r²SCAN gives a native Si interstitial in silicon (ground-state structure at each charge state q) a lowest principal value of the elastic dipole (positive if it expands the crystal) (charge -1, Fermi level at the valence band top) of -0.1 eV, a middle principal value of the elastic dipole (positive if it expands the crystal) (charge -1, Fermi level at the valence band top) of 8.1 eV and a highest principal value of the elastic dipole (positive if it expands the crystal) (charge -1, Fermi level at the valence band top) of 11.3 eV.
r²SCAN+rVV10 gives AlMe2Cl adsorbed on dried amorphous SiO2, with strained, exposed Si and 1.4 free OH per nm² (coverage 0.69 per nm², reacted: split into AlCH3Cl (on O) and CH3 (on Si), 1 Al-C bond opened) (remark: this method missed its lab check; one small patch, and a learned potential made the glass; counts from the monomer, though the vapour can be largely dimers; the surface is metastable, as it has a lower form; other products may be lower) a reactive adsorption energy from the gas (negative if exothermic) of -3.70 eV.
r²SCAN ΔSCF on r²SCAN+rVV10 geometries predicts that a C atom (bonded to H, 2 C and Mo; one of 5 alike) of intact adsorbed Mo(C6H6)2 on pristine Ru(0001) (θ = 0.99 nm⁻²) (remark: its lab check passed, but had no case like this; partly dissociated, with a bond stretched by over 18%; at best metastable, as a reacted form is lower) has a core-level C 1s binding energy (from the Fermi level, calibrated to one measured line) of 284.61 eV.
r²SCAN with semicore states predicts that an O atom (bonded to 2 In and 2 Zn at 1.95 to 2.21 Å) in low-density a-InGaZnO$_4$ model with ρ = 5.53 g·cm⁻³ (sample 6, generated by quenching, no defect introduced) (remark: such values missed their lab check; a learned potential made the glass) has a quadrupole coupling C_Q of ¹⁷O of 1.73 MHz.
r²SCAN predicts that substitutional Zn on the Ba site in tetragonal barium titanate (remark: the perfect host is probably unstable at 0 K) has a distance from the Zn atom to its nearest neighbour, O (charge +1) of 1.92 Å, a displacement of the Zn atom from the lattice site (charge +1) of 1.33 Å, a distance from the Zn atom to its nearest neighbour, O (charge 0) of 2.03 Å and a displacement of the Zn atom from the lattice site (charge 0) of 1.13 Å.
r²SCAN gives Rh on Al's site in theta-CuAl2 (I4/mcm) (remark: not checked against measurements) a lowest principal value of the elastic dipole (positive if it expands the crystal) of -8.8 eV, a middle principal value of the elastic dipole (positive if it expands the crystal) of -1.5 eV and a highest principal value of the elastic dipole (positive if it expands the crystal) of -0.1 eV.
HSE06 + Boltzmann transport with a constant mean free path predicts that tetragonal LaRhAs (I4$_1$md, No. 109) (after r2SCAN structural relaxation) (remark: the same calculation in r2SCAN missed its lab check) has an apparent carrier density from the size of the mean Hall coefficient at 295 K of 1.95 ×10²² cm⁻³ and a Hall mobility at 295 K per nm of mean free path of 1.46 cm²/(V s).
CCSD(T) with measured sublimation enthalpies and rev-vdW-DF2's formation energy of the solid predicts that the reaction TiCpCl3(g) + 9/2 [AlH(CH3)2]2(g) → TiAl(s) + AlCp(g) + 6 Al(CH3)3(g) + AlCl3(g) + 9/2 H2(g) has a reaction enthalpy at 298 K of 4.18 eV.
rev-vdW-DF2 with spin-orbit coupling gives a 6-layer stack of MoSe2 in AbA BcB CaC AbA BcB CaC stacking (sites lettered from the bottom, anions in capitals) (remark: not checked against measurements) a share of the valence band maximum on layer 6 from the bottom of 20 %, a conduction band minimum relative to the vacuum above (at 0.56 of the way from Γ to K) of -4.502 eV, a share of the conduction band minimum on layer 1 from the bottom of 26 %, a share of the conduction band minimum on layer 2 from the bottom of 39 %, a share of the conduction band minimum on layer 3 from the bottom of 24 % and a share of the conduction band minimum on layer 4 from the bottom of 9 %.
ωB97M-V//ωB97X-D3(BJ) gives the gas-phase dissociative ionization e⁻ + SnMe3(OMe) → SnMe3 + OCH3⁺ (rearranged) + 2 e⁻ (remark: not checked against measurements) a thermochemical threshold energy at 0 K of 10.65 eV.
RPBE//rev-vdW-DF2 gives the bond scission of adsorbed MoOCl that gives MoO* and Cl* on molybdenum (110) an activation barrier from the adsorbed reactant of 0.45 eV.
r²SCAN+rVV10 predicts that an unsupported (101) nanosheet comprising 6 cationic layers of t-Hf$_{0.5}$Zr$_{0.5}$O$_2$ (P42/nmc) (indexed on a 3.6 × 3.6 × 5.2 Å cell, Hf and Zr in alternate planes, bare, doped with 2 La for Hf and 1 O vacancy per 45 Å² cell, dopants in the outermost cation layer) (remark: not checked against measurements; the doped film is only metastable) has a solution energy (taking up hexagonal La2O3 and giving off monoclinic HfO2) of -1.101 eV per La and a change on doping in the vacuum-level step (face near the dopants minus far face) of -0.44 eV.
LC-ωPBE-D3(BJ)/SMD//B3LYP-D4 with no outer waters predicts that the aqueous equilibrium [Ga(H2O)6]³⁺ + C3H3N2⁻ ⇌ [Ga(C3H4N2)(OH)(H2O)4]²⁺ + H2O (ligand, in any protonation state: imidazole) (remark: the same calculation in ωB97M-V/SMD missed its lab check; the method's mean absolute error on like measurements is 8.8 log units) has a log10 of the binding constant at 25 °C of 29.1.
RPBE//rev-vdW-DF2 gives dissociation of adsorbed HCO into adsorbed CH and an adsorbed O atom on Ni-terminated δ-Ni$_2$Si(100) (axes b < a < c) (remark: not checked against measurements) a reaction energy (each species adsorbed separately) of 0.05 eV.
RPBE//rev-vdW-DF2 gives the reaction Zn(C2H5)F* → Zn(C2H5)* + F* on Ir(111) (remark: no saddle was found on the path; the top lies below the separated reactants or products) an energy of the proposed path's top above the adsorbed reactant of -0.01 eV and an energy of the proposed path's top relative to the gas-phase reactant of -0.41 eV.
TASK gives tetragonal ScCo$_2$Si$_2$ (I4/mmm, No. 139) (remark: not checked against measurements) a ballistic conductance per area (across the (001) plane) of 0.626 ×10¹⁵ S/m², a ballistic conductance per area (across the (100) plane) of 0.460 ×10¹⁵ S/m², a ballistic conductance per area (across the (110) plane) of 0.448 ×10¹⁵ S/m², a ballistic conductance per area (across the (101) plane) of 0.483 ×10¹⁵ S/m², a ballistic conductance per area (across the (111) plane) of 0.471 ×10¹⁵ S/m² and a ballistic conductance per area (mean over all planes) of 0.520 ×10¹⁵ S/m².
r²SCAN+rVV10//rev-vdW-DF2 predicts that SiHN(CH$_3$)$_2$/RuSi(110) (CsCl-type, Ru/Si-terminated) (remark: the same calculation in rev-vdW-DF2 missed its lab check) has a formation energy (against CH4(g), NH3(g), SiH4(g) and H2(g)) of 0.28 eV.
rev-vdW-DF2//r²SCAN+rVV10 gives the reaction [CH3S]* + Ru(EtCp)2 → EtCp* + [CH3S]Ru(EtCp)* (Ru(EtCp)2 = bis(ethylcyclopentadienyl)ruthenium) at a full inhibitor layer of methanethiol (bound by MeSH → CH3S* + ½ H2; 6.1 per nm²) on bare Cu(111) (1.48 nm² cell) (remark: not checked against measurements; a lower path may exist; from a constrained structure, not a true saddle) a transition-state energy (relative to the separated reactants) of 1.40 eV and an activation barrier (from the adsorbed state) of 2.10 eV.
scalar-relativistic LDA gives an isolated pair of neutral Ti and Mo atoms (lowest electronic state found, relative to the separate atoms) (remark: not checked against measurements) an interaction energy (1.2 Å apart) of 30.22 eV, an interaction energy (1.3 Å apart) of 14.66 eV, an interaction energy (1.4 Å apart) of 5.261 eV, an interaction energy (1.5 Å apart) of -0.092 eV, an interaction energy (1.6 Å apart) of -2.891 eV and an interaction energy (1.8 Å apart) of -4.885 eV.
CCSD(T)//ωB97X-D3(BJ) predicts that gaseous BHMe (name: hydrido(methyl)boron) (remark: not checked against measurements) has a vertical ionization energy of 7.99 eV, an adiabatic electron affinity of 0.08 eV and an anion vertical detachment energy of 0.33 eV.
r²SCAN+rVV10 predicts that the ligand transfer F* + SiHCl(CH3)2 → Cl* + SiHF(CH3)2, which hands Cl to a top Ga atom (originally bonded to 3 F and 2 O) on fluorinated beta-Ga$_2$O$_3$(010), 11.6 F/nm² (1.37 nm² surface cell) (remark: not checked against measurements; includes a rearrangement after desorption; the ligand ends on another atom; the surface is metastable, as it has a lower form) has a desorption energy of the gaseous product of -0.09 eV.
r²SCAN ΔSCF on r²SCAN+rVV10 geometries gives an N atom (in C6H18HfN3; bonded to 2 C and Hf, and to Hf of the surface) of the adsorbed product of the step O-H* + Hf(NMe2)4 → O-Hf(NMe2)3* + HNMe2 on amorphous HfO2 with 6.7 OH per nm² (coverage 0.84 per nm²) (remark: not checked against measurements; one small patch, and a learned potential made the glass; the product may have lower forms) a core-level N 1s binding-energy shift (relative to N bonded to 2 C and Hf in gaseous Hf(NMe2)4) of -0.60 eV, an initial-state part of the N 1s shift (relative to N bonded to 2 C and Hf in gaseous Hf(NMe2)4) of 0.34 eV and a final-state (screening) part of the N 1s shift (relative to N bonded to 2 C and Hf in gaseous Hf(NMe2)4) of -0.94 eV.
PBEsol ΔSCF on r²SCAN+rVV10 geometries predicts that an F atom (bonded to W; F-W 1.85 Å) of intact adsorbed WF6 on pristine NiAl(110) (θ = 1.08 nm⁻²) (remark: not checked against measurements; partly dissociated, with a bond stretched by over 18%; may be in another magnetic state; at best metastable, as a reacted form is lower) has a core-level F 1s binding-energy shift (relative to F bonded to W in gaseous WF6, after adding the adsorbate-free surface's work function) of -3.95 eV.
B3LYP-D4/C-PCM with no outer waters gives aqueous [Fe(C3H4N2)(OH)(H2O)4]⁺ (octahedral, quintet, ligand bound by 1 ring N, protonated at ring N; ligand, in any protonation state: pyrazole) a O-H bond length of the most positive H of 0.971 Å, a zero-point energy of 473.6 kJ/mol and a coordination number of Fe of 6.